pekovite (SrSi2B2O8), at 600 K
functional: r2SCAN
cubic anharmonicity of the forces at classical thermal amplitudes as a percentage of the harmonic term: 17
100 × τ_4ph⁻¹/τ_total⁻¹ for heat-carrying modes: 14
tunnelling contribution as a percentage of thermal conductivity: 30

Cu1 Mg2 O3 (C2/m, no. 12), at 600 K
functional: r2SCAN
cubic anharmonicity of the forces at classical thermal amplitudes as a percentage of the harmonic term: 22
100 × τ_4ph⁻¹/τ_total⁻¹ for heat-carrying modes: 17
tunnelling contribution as a percentage of thermal conductivity: 9

Cu1 Fe4 Ni1 O8 (C2/m, no. 12), at 300 K
functional: r2SCAN+U
cubic anharmonicity of the forces at classical thermal amplitudes as a percentage of the harmonic term: 18
100 × τ_4ph⁻¹/τ_total⁻¹ for heat-carrying modes: 4
tunnelling contribution as a percentage of thermal conductivity: 2

Ca1 O6 Ru2 (P-31m, no. 162), at 600 K
functional: r2SCAN
cubic anharmonicity of the forces at classical thermal amplitudes as a percentage of the harmonic term: 23
100 × τ_4ph⁻¹/τ_total⁻¹ for heat-carrying modes: 11
tunnelling contribution as a percentage of thermal conductivity: 9

delafossite CuCoO2 (R-3m), at 600 K
functional: r2SCAN+U
cubic anharmonicity of the forces at classical thermal amplitudes as a percentage of the harmonic term: 18
100 × τ_4ph⁻¹/τ_total⁻¹ for heat-carrying modes: 17
tunnelling contribution as a percentage of thermal conductivity: 0.00

Bi1 N1 Sr2 Zn1 (P21/m, no. 11), at 600 K
functional: r2SCAN+rVV10
cubic anharmonicity of the forces at classical thermal amplitudes as a percentage of the harmonic term: 28
100 × τ_4ph⁻¹/τ_total⁻¹ for heat-carrying modes: 12
tunnelling contribution as a percentage of thermal conductivity: 12

Ge1 La2 S5 (P21/c, no. 14), at 300 K
functional: r2SCAN
cubic anharmonicity of the forces at classical thermal amplitudes as a percentage of the harmonic term: 18
100 × τ_4ph⁻¹/τ_total⁻¹ for heat-carrying modes: 6
tunnelling contribution as a percentage of thermal conductivity: 12

delta′-strontium metasilicate, at 600 K
functional: r2SCAN
cubic anharmonicity of the forces at classical thermal amplitudes as a percentage of the harmonic term: 20
100 × τ_4ph⁻¹/τ_total⁻¹ for heat-carrying modes: 18
tunnelling contribution as a percentage of thermal conductivity: 41

Cl1 Nd1 Te1 (P4/nmm, no. 129), at 600 K
functional: r2SCAN+rVV10
cubic anharmonicity of the forces at classical thermal amplitudes as a percentage of the harmonic term: 23
100 × τ_4ph⁻¹/τ_total⁻¹ for heat-carrying modes: 13
tunnelling contribution as a percentage of thermal conductivity: 7

6H-perovskite Ba3MgRu2O9, at 600 K
functional: r2SCAN
cubic anharmonicity of the forces at classical thermal amplitudes as a percentage of the harmonic term: 23
100 × τ_4ph⁻¹/τ_total⁻¹ for heat-carrying modes: 14
tunnelling contribution as a percentage of thermal conductivity: 22

K2TiO3 (Cmcm), at 300 K
functional: r2SCAN
cubic anharmonicity of the forces at classical thermal amplitudes as a percentage of the harmonic term: 17
100 × τ_4ph⁻¹/τ_total⁻¹ for heat-carrying modes: 23
tunnelling contribution as a percentage of thermal conductivity: 17

Cr1 O1 Te2 Y1 (C2/m, no. 12), at 300 K
functional: r2SCAN
cubic anharmonicity of the forces at classical thermal amplitudes as a percentage of the harmonic term: 18
100 × τ_4ph⁻¹/τ_total⁻¹ for heat-carrying modes: 6
tunnelling contribution as a percentage of thermal conductivity: 4

Al2 As1 Cu1 Se2 (I-4m2, no. 119), at 600 K
functional: r2SCAN
cubic anharmonicity of the forces at classical thermal amplitudes as a percentage of the harmonic term: 26
100 × τ_4ph⁻¹/τ_total⁻¹ for heat-carrying modes: 27
tunnelling contribution as a percentage of thermal conductivity: 4

LiNbO3-type lithium osmate (R3c, no. 161), at 600 K
functional: r2SCAN
cubic anharmonicity of the forces at classical thermal amplitudes as a percentage of the harmonic term: 23
100 × τ_4ph⁻¹/τ_total⁻¹ for heat-carrying modes: 15
tunnelling contribution as a percentage of thermal conductivity: 7

Ca1 Mn2 O6 Sn1 (R3, no. 146), at 600 K
functional: r2SCAN+U
cubic anharmonicity of the forces at classical thermal amplitudes as a percentage of the harmonic term: 22
100 × τ_4ph⁻¹/τ_total⁻¹ for heat-carrying modes: 8
tunnelling contribution as a percentage of thermal conductivity: 13

GdOF (R-3m), at 300 K
functional: r2SCAN
cubic anharmonicity of the forces at classical thermal amplitudes as a percentage of the harmonic term: 15
100 × τ_4ph⁻¹/τ_total⁻¹ for heat-carrying modes: 5
tunnelling contribution as a percentage of thermal conductivity: 4

orthorhombic FeAlO3, at 300 K
functional: r2SCAN+U
cubic anharmonicity of the forces at classical thermal amplitudes as a percentage of the harmonic term: 14
100 × τ_4ph⁻¹/τ_total⁻¹ for heat-carrying modes: 5
tunnelling contribution as a percentage of thermal conductivity: 10

Ti4CN3 (Pm-3m), at 600 K
functional: r2SCAN
cubic anharmonicity of the forces at classical thermal amplitudes as a percentage of the harmonic term: 15
100 × τ_4ph⁻¹/τ_total⁻¹ for heat-carrying modes: 9
tunnelling contribution as a percentage of thermal conductivity: 3

Mg2 Na3 Te6 U1 (C2/m, no. 12), at 300 K
functional: r2SCAN+rVV10
cubic anharmonicity of the forces at classical thermal amplitudes as a percentage of the harmonic term: 23
100 × τ_4ph⁻¹/τ_total⁻¹ for heat-carrying modes: 10
tunnelling contribution as a percentage of thermal conductivity: 13

Ge2 O6 Ti1 (C2/c, no. 15), at 300 K
functional: r2SCAN
cubic anharmonicity of the forces at classical thermal amplitudes as a percentage of the harmonic term: 15
100 × τ_4ph⁻¹/τ_total⁻¹ for heat-carrying modes: 29
tunnelling contribution as a percentage of thermal conductivity: 14

Rb2Ti(IO3)6 (R-3), at 300 K
functional: r2SCAN
cubic anharmonicity of the forces at classical thermal amplitudes as a percentage of the harmonic term: 16
100 × τ_4ph⁻¹/τ_total⁻¹ for heat-carrying modes: 12
tunnelling contribution as a percentage of thermal conductivity: 31

LuScO3 (P63cm), at 600 K
functional: r2SCAN
cubic anharmonicity of the forces at classical thermal amplitudes as a percentage of the harmonic term: 21
100 × τ_4ph⁻¹/τ_total⁻¹ for heat-carrying modes: 8
tunnelling contribution as a percentage of thermal conductivity: 17

β-tantalum (P42/mnm, no. 136), at 600 K
functional: r2SCAN
cubic anharmonicity of the forces at classical thermal amplitudes as a percentage of the harmonic term: 13
100 × τ_4ph⁻¹/τ_total⁻¹ for heat-carrying modes: 6
tunnelling contribution as a percentage of thermal conductivity: 7

apatite-type barium chloroarsenate, at 300 K
functional: r2SCAN
cubic anharmonicity of the forces at classical thermal amplitudes as a percentage of the harmonic term: 17
100 × τ_4ph⁻¹/τ_total⁻¹ for heat-carrying modes: 12
tunnelling contribution as a percentage of thermal conductivity: 33